C5Hf2Ta3 in Cm, No. 8 by MACE-MPA-0 (machine-learned potential) => Debye temperature derived from elastic moduli 285.9 K
GeO8SiSn2 in Pmmm, No. 47 by rigid-ion Morse (force field) => Debye temperature derived from elastic moduli 667.6 K